Simulation summary

## rock-salt cadmium(II) selenide
PBE results
polycrystalline shear modulus in the Voigt-Reuss-Hill approximation: 27.23 GPa
aggregate Young's modulus Y (VRH): 71.11 GPa
elastic stiffness constant C11: 103.5 GPa
elastic stiffness constant C12: 39.84 GPa
elastic stiffness constant C44: 24.53 GPa
ν_H: 0.306
experiment: CdSe (P63mc): shear modulus 15.3 GPa, Young's modulus 41 GPa (polycrystal, 298 K), Poisson's ratio 0.37

## Ru2GeSi (P21)
PBE results
polycrystalline shear modulus in the Voigt-Reuss-Hill approximation: 89.57 GPa
aggregate Young's modulus Y (VRH): 231.9 GPa
ν_H: 0.295
polycrystalline longitudinal sound velocity: 5.843 km/s
transverse sound velocity v_t of the polycrystalline aggregate: 3.154 km/s
elastic Debye temperature θ_D: 435.2 K

## InGaSe2 (Pm)
SevenNet-l3i5+D3(BJ) (machine-learned potential) results
polycrystalline shear modulus in the Voigt-Reuss-Hill approximation: 12.71 GPa
aggregate Young's modulus Y (VRH): 33.33 GPa

## InGa3O6 (R3)
r2SCAN results
polycrystalline shear modulus in the Voigt-Reuss-Hill approximation: 89.33 GPa
aggregate Young's modulus Y (VRH): 234.9 GPa
elastic stiffness constant C11: 373.9 GPa
elastic stiffness constant C12: 178.0 GPa
elastic stiffness constant C13: 125.5 GPa
elastic stiffness constant C33: 316.9 GPa

## Ba2ZrSnO6 (P4/mmm)
MACE-MPA-0 (machine-learned potential) results
polycrystalline shear modulus in the Voigt-Reuss-Hill approximation: 82.98 GPa
aggregate Young's modulus Y (VRH): 207.5 GPa
elastic stiffness constant C11: 250.3 GPa
elastic stiffness constant C12: 91.18 GPa
elastic stiffness constant C13: 77.97 GPa
elastic stiffness constant C33: 251.9 GPa

## KNaBiNbO6 (F-43m)
MACE-MPA-0+D3(BJ) (machine-learned potential) results
polycrystalline shear modulus in the Voigt-Reuss-Hill approximation: 76.78 GPa
aggregate Young's modulus Y (VRH): 194.3 GPa
highest zone-center phonon frequency of the computed cell: 808.1 1/cm
ν_H: 0.265
polycrystalline longitudinal sound velocity: 6.607 km/s
transverse sound velocity v_t of the polycrystalline aggregate: 3.734 km/s

## Hf3Ti3N4O6 (Amm2)
LDA results
polycrystalline shear modulus in the Voigt-Reuss-Hill approximation: 80.18 GPa
aggregate Young's modulus Y (VRH): 212.4 GPa
ν_H: 0.325

## Be6ZnCdO8 (Imm2)
MACE-MPA-0+D3(BJ) (machine-learned potential) results
polycrystalline shear modulus in the Voigt-Reuss-Hill approximation: 53.87 GPa
aggregate Young's modulus Y (VRH): 144.2 GPa
highest zone-center phonon frequency of the computed cell: 932.3 1/cm
mixing energy relative to Be3ZnO4 and Be3CdO4 in the Amm2 structure: 18.67 meV per atom

## In2Al2PAs3 (Pmm2)
PET-OMat-S (machine-learned potential) results
polycrystalline shear modulus in the Voigt-Reuss-Hill approximation: 32.51 GPa
aggregate Young's modulus Y (VRH): 82.57 GPa
ν_H: 0.270
Vickers hardness (empirical model): 4.909 GPa
polycrystalline longitudinal sound velocity: 4.855 km/s
transverse sound velocity v_t of the polycrystalline aggregate: 2.725 km/s

## GeSi2C2Sn (P3m1)
PET-OMat-S (machine-learned potential) results
polycrystalline shear modulus in the Voigt-Reuss-Hill approximation: 61.53 GPa
aggregate Young's modulus Y (VRH): 155.4 GPa
elastic stiffness constant C11: 185.4 GPa
elastic stiffness constant C12: 62.45 GPa
elastic stiffness constant C13: 59.24 GPa
elastic stiffness constant C33: 257.9 GPa

## magnesium metasilicate (C2/m)
SevenNet-l3i5 (machine-learned potential) results
polycrystalline shear modulus in the Voigt-Reuss-Hill approximation: 79.31 GPa
aggregate Young's modulus Y (VRH): 194.5 GPa
ν_H: 0.227
polycrystalline longitudinal sound velocity: 8.339 km/s
transverse sound velocity v_t of the polycrystalline aggregate: 4.959 km/s
elastic Debye temperature θ_D: 750.4 K
experiment: MgSiO3 (enstatite, Pbca): Poisson's ratio 0.22, Debye temperature 731 K (from elastic constants, from room-temperature mean sound velocity); MgSiO3 (perovskite (GdFeO3 type), Pnma): shear modulus 184.2 GPa (Hill average); MgSiO3 (perovskite, Pnma): longitudinal speed of sound 11.04 km/s (298 K, Brillouin scattering), transverse speed of sound 6.69 km/s (298 K, isotropic average); MgSiO3 (phase not stated): Young's modulus 90 GPa (ceramic)

## SnGeSb4Te8 (R-3m)
optB88-vdW results
polycrystalline shear modulus in the Voigt-Reuss-Hill approximation: 20.21 GPa
aggregate Young's modulus Y (VRH): 49.97 GPa
elastic stiffness constant C11: 70.29 GPa
elastic stiffness constant C12: 17.33 GPa